Simulation summary

crystal	symmetry	case	method	remark	result
ZrPbSr$_2$O$_6$	Fm-3m, no. 225	-	MS2	doubtful	hole effective mass (harmonic mean over directions) 1.301 mₑ
GeSi$_2$N$_4$	Pm, no. 6	strained +4.5% in shear between [010] and [100]	GFN1-xTB (tight binding)	-	hole effective mass (harmonic mean over directions) 1.978 mₑ; strain energy per atom 4.656 meV/atom; shearing stress 2.807 GPa
Sn2GeSiO8	Pm	+1.5% biaxial strain in the (001) plane	LDA	-	hole effective mass (harmonic mean over directions) 1.509 mₑ
SnGeS$_2$	Cmc2$_1$, no. 36	-	r²SCAN	doubtful	hole effective mass (harmonic mean over directions) 0.363 mₑ
AlB$_3$N$_4$	Imm2, no. 44	under 2 GPa pressure	GFN1-xTB (tight binding)	doubtful	hole effective mass (harmonic mean over directions) 1.321 mₑ
SbNbO$_4$	Cmmm, no. 65	-	PBE	doubtful: the gap is so narrow that the bands may be inverted	hole effective mass (harmonic mean over directions) 0.859 mₑ
BiAuF$_4$	Cmmm, no. 65	-	RPBE	doubtful: it relaxed to a cell whose proportions differ from the given one's by over 8%	hole effective mass (harmonic mean over directions) 3.709 mₑ
GeSi4C5	I-4m2	+1.6% biaxial strain in the (001) plane	GFN1-xTB (tight binding)	doubtful	hole effective mass (harmonic mean over directions) 0.708 mₑ